{"formula": "tetragonal Cr1 Si1 Zr1", "sg": "P4/nmm, no. 129", "xc": "PBE", "crystal density [g/cm3]": 5.91, "cohesive energy of the solid [eV per atom]": 5.56, "total DOS at the Fermi energy [per eV per atom]": 0.84}
{"formula": "BeB2S4", "sg": "Pc", "xc": "HSEsol", "ΔHf [eV per atom]": -0.69}
{"formula": "rhombohedral Cl9 Rb3 W2", "sg": "R3m, no. 160", "xc": "PBE", "crystal density [g/cm3]": 3.84, "energy above the lowest-energy combination of other phases [meV per atom]": 18, "cohesive energy of the solid [eV per atom]": 3.64}
{"formula": "rhombohedral F6 Ti1 V1", "sg": "R-3, no. 148", "xc": "r2SCANh", "ΔHf [eV per atom]": -3.62}